Calculated properties

When oxygen vacancy with incorporated nitrogen near the interface between amorphous HfO2 and the amorphous In2O3 beneath it (1.0 Å deep in a-HfO2, measured from interface 1) is calculated with HISS (remark: one site in one model; a metastable level in HSE06; includes a wider rearrangement of the stack; the same calculation in HSE06 missed its lab check), the (+4/+3) charge transition level above the VBM of amorphous In2O3 is 1.85 eV and the (+3/+2) charge transition level above the VBM of amorphous In2O3 is 2.06 eV.